KO2 (C2/c, no. 15)
functional: r2SCAN shifted to the HSE06 gap
calculated onset above band gap: 0.04 eV
onset of direct absorption at 10 per μm: 2.86 eV
direct absorption at 589 nm: 0.00 per μm
efficiency of an ideal solar cell 0.5 μm thick by direct absorption: 3.9 %

Rb2KGdCl6 (Fm-3m, no. 225)
functional: r2SCAN+rVV10
energy of formation: -2.44 eV/atom

Ti3TaRh2 (P4/mmm, no. 123)
functional: r2SCAN
mean Bader charge (Ti): 1.26 e
mean Bader charge (Ta): -0.80 e
mean Bader charge (Rh): -1.49 e

Pd7SnP2 (I4/mmm, no. 139)
functional: r2SCAN
states at the Fermi level: 0.47 per eV per atom

TiFe2Pt (P4/mmm, no. 123)
functional: r2SCAN
energy of formation: -0.42 eV/atom

NiHfON (P21/m, no. 11)
functional: r2SCAN
states at Fermi level with spin-orbit coupling: 0.24 per eV per atom
cohesive energy with spin-orbit coupling: 6.04 eV/atom

Cu3ZrSe4 (Amm2, no. 38)
functional: r2SCAN
states at the Fermi level: 0.47 per eV per atom

C10H12F6O6 (P21/c, no. 14)
functional: r2SCAN+rVV10
hole mass (along a): 21 m_e